First-principles data

formula  case  theory  remark  core-level F 1s binding-energy shift (relative to F bonded to C in gaseous C4F6, a mean over 4 such atoms) [eV]  initial-state part of the F 1s shift (relative to F bonded to C in gaseous C4F6, a mean over 4 such atoms) [eV]  final-state (screening) part of the F 1s shift (relative to F bonded to C in gaseous C4F6, a mean over 4 such atoms) [eV]
hydroxylated monoclinic HfO2(-111), with 2.3 terminal OH and 2.3 bridging OH per nm²  F atom (bonded to C; F-C 1.36 Å; one of 4 alike) of intact adsorbed hexafluorobutadiene, coverage 0.76 per nm²  r2SCAN ΔSCF on r2SCAN+rVV10 geometries  not checked against measurements; a bond of the surface opens  -2.58  -1.30  -1.28